Computed values

formula, symmetry, system, theory, result
ScNiAlN, P4/nmm, "(100) surface, 6.6 Å film", PBEsol+DMFT, largest lasting moment of a d shell in the paramagnet 0.155 μB; largest instantaneous moment of a d shell 0.965 μB; mass enhancement of the quasiparticles 1.317
Sc6SiS5, "C2/m, monoclinic", -, DFT (r2SCAN), lattice constant a 6.447 Å; lattice constant b 11.16 Å; lattice constant c 6.444 Å